Simulation summary

gaseous RuH2F, name: fluorodihydridoruthenium | binary-encounter-Bethe (BEB) theory on G0W0 levels//ωB97X-D3(BJ) (remark: not checked against measurements; a species has a lower, rearranged form) | peak total electron-impact ionization cross section: 8.31 Å² | electron energy at the peak of the ionization cross section: 83 eV